Simulation summary

r²SCAN on r²SCAN+rVV10 geometries gives a surface Ti atom (bonded to 4 O, and to O of the adsorbate; 1.5 Å below the adsorbate-free surface's top heavy atom) beside the adsorbed product of the step OH* + EtOH → OEt* + H2O on hydroxylated anatase TiO2(001), with 4.7 terminal OH per nm² (coverage 0.78 per nm²) (remark: the real surface's full reconstruction is left out; the product may have lower forms) a Bader charge on Ti in the ground state of 2.27 e and a Bader charge on Ti in the core-hole state, including the charge of the hole of 2.07 e.
r2SCAN predicts that Ti on Si's site in Ni3Si (Pm-3m) has a Bader charge on Ti of 1.44 e, a μ(Ti) of 0.03 Bohr magnetons, an Ω_rel of 3.9 Å3 and a minimum Ti-Ni distance of 2.49 Å.
r²SCAN on r²SCAN+rVV10 geometries gives a surface Ti atom (bonded to 5 N, and to F of the adsorbate; 0.1 Å below the adsorbate-free surface's top heavy atom; one of 2 alike) beside intact adsorbed CH2F2 on clean (100)-oriented TiN surface (coverage 0.86 per nm²) a Bader charge on Ti in the ground state of 1.83 e and a Bader charge on Ti in the core-hole state, including the charge of the hole of 1.46 e.
r²SCAN on r²SCAN+rVV10 geometries predicts that a Ti atom (in Cl3Ti; bonded to 3 Cl, and to O of the surface) of the adsorbed product of the step O-H* + TiCl4 → O-TiCl3* + HCl on am-Al2O3 with a surface OH concentration of 7.2 per nm² (coverage 0.90 per nm²) (remark: one small patch, and a learned potential made the glass; the surface is metastable, as it has a lower form; the product may have lower forms; less sure, as electrons probably drifted into a level that the hole pulls down) has a Bader charge on Ti in the core-hole state, including the charge of the hole of 1.82 e and a gain in QTAIM electron population of the adsorbate due to the core hole (exaggerates the charge transfer) of 0.44.